{"formula": "BGa2P3", "sg": "Imm2", "case": "+3% (001) biaxial strain", "xc": "PBEsol+D3(BJ)", "hole effective mass m_h* harmonically averaged over directions [m0]": 0.234}
{"formula": "ordered Mg0.5Cd0.5Te", "sg": "P3m1", "xc": "GGA-PBE", "hole effective mass m_h* harmonically averaged over directions [m0]": 0.299}
{"formula": "corundum-type gallium(III) oxide", "case": "-1% [0001] uniaxial strain", "xc": "LDA", "hole effective mass m_h* harmonically averaged over directions [m0]": 1.401, "E(ε) − E(0) [meV/atom]": 0.865, "uniaxial stress (tension positive) [GPa]": -2.913}
{"formula": "AlHfLuO5", "sg": "Amm2", "xc": "r²SCAN", "hole effective mass m_h* harmonically averaged over directions [m0]": 1.846}
{"formula": "ordered Ga0.6Al0.4N", "sg": "I-4m2", "xc": "GGA-PBE", "hole effective mass m_h* harmonically averaged over directions [m0]": 0.501}
{"formula": "O2PbSeZr", "sg": "P4/mmm", "xc": "LDA", "hole effective mass m_h* harmonically averaged over directions [m0]": 0.170}
{"formula": "double perovskite BiCl6Cs2Cu", "sg": "Fm-3m", "xc": "GLLB-SC", "hole effective mass m_h* harmonically averaged over directions [m0]": 0.503}
{"formula": "Ge3ZrSn2O9", "sg": "Cmmm", "xc": "r2SCAN+rVV10", "remark": "doubtful", "hole effective mass m_h* harmonically averaged over directions [m0]": 0.637}
{"formula": "ordered Ge1.5Si1.5N4", "sg": "Cc", "xc": "GGA-PBE", "remark": "doubtful", "hole effective mass m_h* harmonically averaged over directions [m0]": 1.400}
{"formula": "Cs4HgP2", "sg": "R-3m", "xc": "GGA-PBEsol", "hole effective mass m_h* harmonically averaged over directions [m0]": 1.060, "polycrystalline shear modulus in the Voigt-Reuss-Hill approximation [GPa]": 6.43, "Young's modulus (Voigt–Reuss–Hill average) [GPa]": 16.79, "elastic modulus C11 [GPa]": 24.23, "elastic modulus C12 [GPa]": 10.14}
{"formula": "MoS5Se3W3", "sg": "Pm", "case": "at a pressure of 2 GPa", "xc": "GFN1-xTB (tight binding)", "hole effective mass m_h* harmonically averaged over directions [m0]": 0.631}
{"formula": "BaO6PbZr2", "sg": "Pmm2", "xc": "GGA-PBEsol", "hole effective mass m_h* harmonically averaged over directions [m0]": 0.694}
{"formula": "T1-phase NaNbO3", "sg": "Cmcm", "case": "-1.5% biaxial strain in the (001) plane", "xc": "MS2", "remark": "doubtful", "hole effective mass m_h* harmonically averaged over directions [m0]": 1.769}
{"formula": "Al2GaInO6", "sg": "R3", "xc": "r²SCAN", "remark": "doubtful", "hole effective mass m_h* harmonically averaged over directions [m0]": 1.652}
{"formula": "HfS2", "sg": "P-3m1", "case": "on the lattice of HfSe2", "xc": "LDA (VWN)", "hole effective mass m_h* harmonically averaged over directions [m0]": 0.917}
{"formula": "stannous oxide", "sg": "Pmn21", "case": "-3% biaxial strain in (010), no Poisson relaxation", "xc": "r2SCAN+rVV10", "remark": "doubtful", "hole effective mass m_h* harmonically averaged over directions [m0]": 0.913}